DFT results

formula	symmetry	method	result
CsPd₂F₆ (cesium palladium fluoride)	Fd-3m, #227	r²SCAN	saturation magnetic polarisation Js 0.22 T; spin polarisation P(EF) 100 %
Cr-Ni-Rh compound CrNi₂Rh₃	Cmmm, #65	r²SCAN	saturation magnetic polarisation Js 0.087 T; spin polarisation P(EF) -60 %
SrAgCu2F8	I-4	r²SCAN	saturation magnetic polarisation Js 0.075 T; spin polarisation P(EF) 100 %
Ra₂La₄CuPtO₁₀	Cmmm, #65	r²SCAN+U	saturation magnetic polarisation Js 0.041 T